Simulation summary

HSE06 run on RuCr2V3(110) surface (P4/mmm, no. 123), thickness t = 6.2 Å finished: work function φ = 4.82 eV
PBEsol run on NbInS2, (11-20) film, about 8 Å thick, with Ta for the outermost Nb finished: work function φ = 4.14 eV
LDA run on Co3IrNb2(10-10) surface (P6_3/mmc, no. 194), thickness t = 8.2 Å finished: work function φ = 4.18 eV
PBEsol run on FeTaZr2(110) surface (P4mm, no. 99), thickness t = 6.6 Å finished: work function φ = 3.99 eV
HISS run on Ga6Hf10C(11-20) surface (P-31m, no. 162), thickness t = 7.9 Å finished: work function φ = 4.56 eV
r2SCAN run on Pt2B(010) surface (Fddd, no. 70), thickness t = 4.3 Å finished: work function φ = 5.65 eV
r2SCAN run on Ga3Co4Ge(110) surface (P4/mmm, no. 123), thickness t = 10.0 Å (remark: doubtful) finished: work function φ = 4.62 eV
r2SCAN run on TaAsTe (Immm), (001) surface, 12.9 Å film finished: work function φ = 4.85 eV
PBEsol run on La3Sb2S(10-10) surface (P-3m1, no. 164), thickness t = 3.8 Å finished: work function φ = 2.45 eV
PBEsol run on ZrSc5N6(010) surface (C2/m, no. 12), thickness t = 9.5 Å finished: work function φ = 2.50 eV
HSEsol run on Ni2YGe(10-10) surface (P6_3/mmc, no. 194), thickness t = 7.0 Å finished: work function φ = 3.44 eV
r2SCAN run on MgSc3Ru2 (P4/mmm), (110) surface, 4.5 Å film finished: work function φ = 3.82 eV
r2SCAN run on AgMg2Sr, film with its surfaces parallel to the (001) planes, about 13 Å thick, with zinc in place of the outermost magnesium finished: work function φ = 3.53 eV
HSE06 run on Mo3Ta(100) surface (C2/m, no. 12), thickness t = 6.3 Å finished: work function φ = 3.84 eV
HSE06 run on Hf3Zn2In (P4/mmm), (101) surface, 11.7 Å film finished: work function φ = 3.98 eV
LDA run on RhMgSb(110) surface (F-43m, no. 216), thickness t = 13.1 Å finished: work function φ = 4.41 eV
optB88-vdW run on LiBa2RuO6 (Fm-3m), (110) surface, 5.6 Å film finished: work function φ = 4.58 eV
MVS run on TiF, Br at the F position (BrF) in a sheet, sublattice concentration 1/18 finished: work function φ = 3.95 eV
WC run on SnZr2, film with its surfaces parallel to the (100) planes, about 8 Å thick, with aluminum in place of the outermost tin finished: work function φ = 3.61 eV
r2SCAN run on Hf4C3N(110) surface (P4/mmm, no. 123), thickness t = 11.4 Å finished: work function φ = 3.36 eV
r²SCAN+rVV10 run on ZnIr5Ta4(101) surface (P4/mmm, no. 123), thickness t = 11.4 Å finished: work function φ = 4.40 eV
HSE06 run on PtMg4Si2(11-20) surface (R-3m, no. 166), thickness t = 8.8 Å finished: work function φ = 3.95 eV
r2SCAN run on Au2CaBa(110) surface (Fm-3m, no. 225), thickness t = 8.0 Å finished: work function φ = 2.48 eV
r²SCAN+D3(BJ) run on SnTa2HfSe8 (P2/m, no. 10), isolated sheet, 2 layers thick finished: work function φ = 5.29 eV